Compound & Space group & Case & Theory & Remark & Result \\
\hline
boron arsenide (BAs) & F-43m & phosphorus on the boron sublattice at the As-core 90° Shockley partial dislocation, Burgers vector 1/6⟨112⟩, line along ⟨110⟩, glide plane (111), core structure: glide set, with the double-period reconstruction, one defect per 13.5 Å of line & DFT (r2SCAN) & not checked against measurements & transition level above the bulk valence band (+2/+1, in the bulk) 0.65 eV; transition level above the bulk valence band (+1/0, in the bulk) 1.06 eV \\
silicon–chlorine bond cleavage in SiH$_{3}$-Cl by HF under aqueous conditions & - & explicit solvation by 3 further H2O, 1 mol dm⁻³ etchant, by an associative mechanism & ωB97M-V/SMD//B3LYP-D4 & this method missed its lab check & Gibbs energy barrier at 25 °C (largest rise from the reactants or any minimum reached first) 27.5 kJ/mol; log10 of the Eyring rate per bond in s⁻¹ (25 °C, 1 mol/L of etchant) 8.0; log10 of the second-order Eyring rate constant per bond in L mol⁻¹ s⁻¹ (25 °C, dilute limit) 8.0 \\